## Al(CH2CHCH2)Cl adsorbed on Al/Ir-terminated IrAl(110)
rev-vdW-DF2 results
minimum bond length from adsorbed-species aluminum to surface iridium: 2.52 Å
nearest-neighbour distance from adsorbate Al to surface Al: 2.65 Å
minimum bond length from adsorbed-species carbon to surface iridium: 2.20 Å
Al-C bond length of the adsorbed species: 2.09 Å
length of the longest C-C bond within the adsorbed species: 1.51 Å
Al-Cl bond length of the adsorbed species: 2.14 Å